With RPBE at r²SCAN's lattice, we obtain for the N_O–S_O complex in zinc oxide (charge -1, C1 symmetry) a ⟨d(N–Zn)⟩ over 4 Zn neighbors of the defect N of 1.901 Å.